Calculated properties

## LaAgSe₂ [#14]
r2SCAN results
electron DOS mass: 0.40 m₀
lightest principal electron mass: 0.28 m₀
maximum directional electron effective mass: 0.82 m₀
interband spacing to the next-higher band at the electron band edge: 0.96 eV
hole DOS mass: 0.68 m₀
hole effective mass in the lightest direction: 0.22 m₀

## TlSe-type thallium indium disulfide [#140]
r²SCAN+rVV10 results
electron DOS mass: 0.42 m₀
lightest principal electron mass: 0.27 m₀
maximum directional electron effective mass: 0.56 m₀
interband spacing to the next-higher band at the electron band edge: 2.10 eV
hole DOS mass: 0.69 m₀
hole effective mass in the lightest direction: 0.43 m₀

## AuTe₂Br [#63]
r²SCAN+rVV10 results
electron DOS mass: 1.00 m₀
lightest principal electron mass: 0.15 m₀
maximum directional electron effective mass: 1.04 m₀
interband spacing to the next-higher band at the electron band edge: 0.11 eV
hole DOS mass: 1.88 m₀
hole effective mass in the lightest direction: 1.01 m₀

## LiSr₂CuSb₂ [#187]
r²SCAN+rVV10 results
electron DOS mass: 1.242 m₀
lightest principal electron mass: 0.25 m₀
maximum directional electron effective mass: 1.574 m₀
interband spacing to the next-higher band at the electron band edge: 0.36 eV
hole DOS mass: 0.426 m₀
hole effective mass in the lightest direction: 0.172 m₀

## Pb₂HfTiO₆ [#107]
r2SCAN results
electron DOS mass: 2.34 m₀
lightest principal electron mass: 0.73 m₀
maximum directional electron effective mass: 35.63 m₀
interband spacing to the next-higher band at the electron band edge: 0.63 eV
hole DOS mass: 1.00 m₀
hole effective mass in the lightest direction: 0.47 m₀

## Na2ZrO3 [C2/m]
r²SCAN+rVV10 results
electron DOS mass: 1.25 m₀
lightest principal electron mass: 0.99 m₀
maximum directional electron effective mass: 1.98 m₀
interband spacing to the next-higher band at the electron band edge: 0.79 eV
hole DOS mass: 10.01 m₀
hole effective mass in the lightest direction: 3.20 m₀

## InPS₄ [#82]
r²SCAN+rVV10 results
electron DOS mass: 0.826 m₀
lightest principal electron mass: 0.757 m₀
maximum directional electron effective mass: 0.791 m₀
smallest vertical energy difference between the electron band and the next band near the CB edge: 0.52 eV
hole DOS mass: 1.553 m₀
hole effective mass in the lightest direction: 0.744 m₀

## CaInSnH [P3m1]
r²SCAN+rVV10 results
electron DOS mass: 0.95 m₀
lightest principal electron mass: 0.17 m₀
maximum directional electron effective mass: 0.52 m₀
interband spacing to the next-higher band at the electron band edge: 1.01 eV
hole DOS mass: 0.31 m₀
hole effective mass in the lightest direction: 0.12 m₀

## ZnMoO₂Br₄ [#5]
r²SCAN+D4 results
electron DOS mass: 5.19 m₀
closest approach in energy of the next band to the lowest conduction band in the vicinity of the CBM: 0.00 eV
lightest principal electron mass: 4.46 m₀
maximum directional electron effective mass: 8.91 m₀
interband spacing to the next-higher band at the electron band edge: 0.07 eV
hole DOS mass: 4.11 m₀

## Si₂OI₂ [#12]
r²SCAN+D4 results
electron DOS mass: 0.60 m₀
closest approach in energy of the next band to the lowest conduction band in the vicinity of the CBM: 1.39 eV
lightest principal electron mass: 0.14 m₀
maximum directional electron effective mass: 2.28 m₀
interband spacing to the next-higher band at the electron band edge: 1.43 eV
hole DOS mass: 0.57 m₀

## BaAg2S2 [P-3m1]
r²SCAN+rVV10 results
electron DOS mass: 0.21 m₀
lightest principal electron mass: 0.21 m₀
maximum directional electron effective mass: 0.24 m₀
interband spacing to the next-higher band at the electron band edge: 1.78 eV
hole DOS mass: 1.53 m₀
hole effective mass in the lightest direction: 0.69 m₀

## LaInI₄ [#38]
r²SCAN+rVV10 results
electron DOS mass: 2.97 m₀
lightest principal electron mass: 1.97 m₀
interband spacing to the next-higher band at the electron band edge: 0.25 eV
hole DOS mass: 1.17 m₀
hole effective mass in the lightest direction: 0.34 m₀
energy separation to the next band at the valence band maximum: 1.46 eV

## Pb₂OClF [#67]
r2SCAN results
electron DOS mass: 0.383 m₀
lightest principal electron mass: 0.354 m₀
maximum directional electron effective mass: 0.421 m₀
interband spacing to the next-higher band at the electron band edge: 0.80 eV
hole DOS mass: 5.179 m₀
hole effective mass in the lightest direction: 1.613 m₀

## NaCu3O2 [Ibam]
r2SCAN results
electron DOS mass: 1.888 m₀
lightest principal electron mass: 0.882 m₀
maximum directional electron effective mass: 1.927 m₀
interband spacing to the next-higher band at the electron band edge: 0.50 eV
hole DOS mass: 2.667 m₀
hole effective mass in the lightest direction: 0.845 m₀

## Tl₂BaW₂O₈ [#166]
r2SCAN results
electron DOS mass: 7.46 m₀
lightest principal electron mass: 1.68 m₀
maximum directional electron effective mass: 3.63 m₀
interband spacing to the next-higher band at the electron band edge: 0.51 eV
hole DOS mass: 2.92 m₀
hole effective mass in the lightest direction: 1.19 m₀

## BPS₄ (boron thiophosphate) [#23]
r2SCAN results
electron DOS mass: 1.87 m₀
lowest eigenvalue of the electron effective-mass tensor at the r2SCAN level: 0.75 m₀
maximum directional electron effective mass: 3.89 m₀
interband spacing to the next-higher band at the electron band edge: 1.85 eV
hole DOS mass: 2.85 m₀
hole effective mass in the lightest direction: 0.99 m₀

## Cs2Hg3Ge2S8 [P-1]
r²SCAN+rVV10 results
electron DOS mass: 0.37 m₀
lightest principal electron mass: 0.24 m₀
maximum directional electron effective mass: 0.60 m₀
interband spacing to the next-higher band at the electron band edge: 0.51 eV
hole DOS mass: 2.37 m₀
hole effective mass in the lightest direction: 0.78 m₀

## double perovskite Ba₂ScSbO₆
r2SCAN results
electron DOS mass: 1.22 m₀
lightest principal electron mass: 0.60 m₀
maximum directional electron effective mass: 0.60 m₀
interband spacing to the next-higher band at the electron band edge: 1.13 eV
hole DOS mass: 6.75 m₀
hole effective mass in the lightest direction: 2.01 m₀

## Mg₂Sb [#164]
r²SCAN+rVV10 results
electron DOS mass: 0.86 m₀
lightest principal electron mass: 0.21 m₀
maximum directional electron effective mass: 0.34 m₀
interband spacing to the next-higher band at the electron band edge: 0.59 eV
hole DOS mass: 0.55 m₀
hole effective mass in the lightest direction: 0.09 m₀

## Cd2Ga5As5I4 [Imm2]
r²SCAN+rVV10 results
electron DOS mass: 0.15 m₀
lightest principal electron mass: 0.09 m₀
maximum directional electron effective mass: 0.36 m₀
interband spacing to the next-higher band at the electron band edge: 0.49 eV
hole DOS mass: 1.60 m₀
hole effective mass in the lightest direction: 0.33 m₀

## SrZnGaP2 [R-3m]
r2SCAN results
electron DOS mass: 1.636 m₀
lightest principal electron mass: 0.257 m₀
maximum directional electron effective mass: 2.805 m₀
interband spacing to the next-higher band at the electron band edge: 0.23 eV
hole DOS mass: 0.354 m₀
hole effective mass in the lightest direction: 0.121 m₀

## alpha-tin selenide [#62]
r2SCAN results
electron DOS mass: 0.74 m₀
lightest principal electron mass: 0.09 m₀
maximum directional electron effective mass: 0.46 m₀
interband spacing to the next-higher band at the electron band edge: 2.53 eV
hole DOS mass: 0.60 m₀
hole effective mass in the lightest direction: 0.17 m₀
measured: hole mass = 0.15 m_e (orthorhombic, distorted NaCl)

## LiTlSe [#129]
r²SCAN+rVV10 results
electron DOS mass: 0.73 m₀
lightest principal electron mass: 0.25 m₀
maximum directional electron effective mass: 0.27 m₀
interband spacing to the next-higher band at the electron band edge: 1.53 eV
hole DOS mass: 0.80 m₀
hole effective mass in the lightest direction: 0.75 m₀

## CuInSi₂As₄ [#82]
r²SCAN+rVV10 results
electron DOS mass: 0.34 m₀
lightest principal electron mass: 0.17 m₀
maximum directional electron effective mass: 0.25 m₀
interband spacing to the next-higher band at the electron band edge: 0.41 eV
hole DOS mass: 0.55 m₀
hole effective mass in the lightest direction: 0.33 m₀